Computed values

formula, symmetry, theory, result
triclinic C₁₈H₃₀F₂O₂P₂, #2, r²SCAN+rVV10, electron mass 5° off the a-axis 3.9 m0; me* at 8° from [01−1] 21 m0
tetragonal Zr₂CoZn, #123, DFT-r2SCAN, maximum spin moment within an atomic sphere 1.62 μ_B
monoclinic Cs₂YGaCl₆, #14, r²SCAN+rVV10, formation energy -2.23 eV per atom
Tl4GeSiS6, P1, r²SCAN+rVV10 shifted to the HSE06 gap, theoretical absorption edge offset above Eg 0.33 eV; absorption threshold for vertical transitions at α = 10 μm⁻¹ 3.04 eV; optical absorption coefficient for vertical transitions at a wavelength of 589 nm 0.00 per μm; ideal solar cell efficiency for a 0.5 μm thick absorber with direct absorption only 7.9 %
tetragonal Zr₂CuAl₈, #123, DFT-r2SCAN, average volume of zirconium atoms by Bader partitioning 16.4 Å³; average volume of copper atoms by Bader partitioning 26.0 Å³; average volume of aluminum atoms by Bader partitioning 15.7 Å³
orthorhombic ScFeOs, #74, DFT-r2SCAN, density of electronic states at εF 0.46 per eV per atom
hexagonal Zr₄AuSnC₂, #187, DFT-r2SCAN, C11 242 GPa; C12 97.2 GPa; C13 94.9 GPa; C33 250 GPa; C44 42.4 GPa
ThMn12-type TiBe₁₂, -, DFT-r2SCAN, average volume of titanium atoms by Bader partitioning 10.2 Å³; average volume of beryllium atoms by Bader partitioning 4.5 Å³
tetragonal Ti₂Ge, #140, DFT-r2SCAN, ε2^inter(3 eV) 13; ε2^inter(5 eV) 13
monoclinic K₂IrO₄, #12, DFT-r2SCAN, formation energy -1.28 eV per atom
hexagonal HfNi₃, #194, DFT-r2SCAN, intraband plasma frequency 2.46 eV; root-mean-square Fermi velocity 3.01 ×10⁵ m/s; ρλ 33.8 ×10⁻¹⁶ Ω m²; minimum plasma energy ħω_p 2.17 eV; plasma frequency along the direction where it is highest 2.95 eV; ρλ product along the best axis 19.6 ×10⁻¹⁶ Ω m²
monoclinic K₃LaTh₂Te₆, #12, r²SCAN+rVV10, electric field gradient Vzz at La 0.68 ×10²¹ V/m²; La-site field-gradient asymmetry parameter 0.04; modulus of the lanthanum nuclear quadrupole coupling e²Qq/h 3.37 MHz; highest nuclear quadrupole resonance frequency of lanthanum 0.721 MHz; electric field gradient Vzz at Th -2.33 ×10²¹ V/m²; Th-site field-gradient asymmetry parameter 0.01